We ran PBEsol ΔSCF on r²SCAN+rVV10 geometries on a surface Hf atom (bonded to 7 O; 1.3 Å below the adsorbate-free surface's top heavy atom) beside reacted XeF2 (split into Xe (with no bond to the surface) and 2 × F (on Hf)) on hydroxylated monoclinic HfO2(001), with 7.6 bridging OH per nm² (coverage 0.95 per nm²) (remark: its lab check passed, but had no case like this; its calibration, in a metal, may not carry over; other products may be lower; less sure for a transition metal in a compound) and found that its core-level Hf 4f7/2 binding energy (from the vacuum level of the adsorbate-free surface, calibrated to one measured line) is 21.32 eV.